DFT results

| formula | symmetry | method | remark | result |
|---|---|---|---|---|
| trigonal Sr₂NiF₆ | P3̄m1 | r2SCAN | - | C44 43.99 GPa; maximum site-projected spin moment 1.742 μB; VRH Poisson's ratio 0.303; longitudinal sound speed in the polycrystalline material 5.383 km s⁻¹; polycrystalline transverse sound velocity 2.863 km s⁻¹; Debye temperature from elastic constants 409.4 K |
| NaAlSe2 | I-42d | PET-OMat-S (machine-learned potential) | - | C44 17.15 GPa; VRH Poisson's ratio 0.341; longitudinal sound speed in the polycrystalline material 3.668 km s⁻¹; polycrystalline transverse sound velocity 1.804 km s⁻¹; Debye temperature from elastic constants 200.6 K |
| hexagonal CrPt₃ | P6₃/mmc | MACE-MPA-0 (machine-learned potential) | - | C44 73.10 GPa; VRH Poisson's ratio 0.321; longitudinal sound speed in the polycrystalline material 4.504 km s⁻¹; polycrystalline transverse sound velocity 2.313 km s⁻¹; Debye temperature from elastic constants 312.6 K |
| rhombohedral LiSc₂BiO₆ | R3 | SevenNet-l3i5 (machine-learned potential) | - | C44 49.47 GPa; VRH Poisson's ratio 0.285 |
| Ti4VGa3 | I4/mcm | PET-OMat-S (machine-learned potential) | - | C44 40.68 GPa; VRH Poisson's ratio 0.295; longitudinal sound speed in the polycrystalline material 5.766 km s⁻¹; polycrystalline transverse sound velocity 3.111 km s⁻¹; Debye temperature from elastic constants 411.3 K |
| tetragonal Pd₄As | P4̄2₁c | PET-OMat-S (machine-learned potential) | - | C44 31.20 GPa; VRH Poisson's ratio 0.388; longitudinal sound speed in the polycrystalline material 4.267 km s⁻¹; polycrystalline transverse sound velocity 1.827 km s⁻¹; Debye temperature from elastic constants 244.5 K |
| TaAu5 | P-62m | EAM (force field) | - | C44 16.75 GPa; VRH Poisson's ratio 0.434; longitudinal sound speed in the polycrystalline material 3.107 km s⁻¹; polycrystalline transverse sound velocity 1.058 km s⁻¹; Debye temperature from elastic constants 138.0 K |
| Ga4Al2N3As3 | R3 | SevenNet-l3i5 (machine-learned potential) | - | C44 16.45 GPa; maximum zone-centre vibrational frequency of the computational cell 527.1 1/cm; VRH Poisson's ratio 0.361; hardness (Vickers, empirical estimate) 2.523 GPa; longitudinal sound speed in the polycrystalline material 3.947 km s⁻¹; polycrystalline transverse sound velocity 1.839 km s⁻¹ |
| hexagonal Y₃PtAl₃Ge₂ | P6̄2m | MACE-MPA-0 (machine-learned potential) | - | C44 66.43 GPa; VRH Poisson's ratio 0.274; longitudinal sound speed in the polycrystalline material 4.795 km s⁻¹; polycrystalline transverse sound velocity 2.677 km s⁻¹; Debye temperature from elastic constants 325.6 K |
| tetragonal Cs₂Ca₂PSb | P4mm | r2SCAN | - | C44 6.11 GPa; VRH Poisson's ratio 0.272; longitudinal sound speed in the polycrystalline material 3.125 km s⁻¹; polycrystalline transverse sound velocity 1.748 km s⁻¹; Debye temperature from elastic constants 170.3 K |
| Ru3Ir2Co | P-3m1 | r2SCAN | doubtful | C44 168.0 GPa; VRH Poisson's ratio 0.237 |
| rhombohedral Hf₂WTiC₄ | R3m | PET-OMat-S (machine-learned potential) | - | C44 199.4 GPa; VRH Poisson's ratio 0.217; longitudinal sound speed in the polycrystalline material 6.622 km s⁻¹; polycrystalline transverse sound velocity 3.981 km s⁻¹; Debye temperature from elastic constants 583.0 K |
| tetragonal RuCuAl₄ | P4/mmm | PET-OMAD-S (machine-learned potential) | - | C44 41.92 GPa; VRH Poisson's ratio 0.334; longitudinal sound speed in the polycrystalline material 5.774 km s⁻¹; polycrystalline transverse sound velocity 2.880 km s⁻¹; Debye temperature from elastic constants 380.6 K |
| tetragonal Ti₂MnFe | P4/mmm | SevenNet-0 (machine-learned potential) | - | C44 33.19 GPa; VRH Poisson's ratio 0.352; longitudinal sound speed in the polycrystalline material 5.915 km s⁻¹; polycrystalline transverse sound velocity 2.826 km s⁻¹; Debye temperature from elastic constants 403.1 K |
| Ca2Au4AgGa3 | P-4m2 | PET-OMAD-S (machine-learned potential) | - | C44 16.17 GPa; VRH Poisson's ratio 0.418 |
| YV2Al4 | I4/mmm | PET-OMat-S (machine-learned potential) | - | C44 70.31 GPa; VRH Poisson's ratio 0.230; longitudinal sound speed in the polycrystalline material 6.788 km s⁻¹; polycrystalline transverse sound velocity 4.019 km s⁻¹; Debye temperature from elastic constants 516.7 K |